Calculated properties

rhombohedral gallium aluminum oxide (Ga7Al7O18) [R32] by r2SCAN+rVV10 → volume per atom 12 Å3/atom